{"formula": "K2CdTiO4", "sg": "I-4, #82", "xc": "mBEEF", "conduction-band effective mass [m₀]": 0.73}
{"formula": "titanium dichloride (TiCl2)", "sg": "Fmm2, #42", "xc": "LDA", "remark": "doubtful", "conduction-band effective mass [m₀]": 0.93}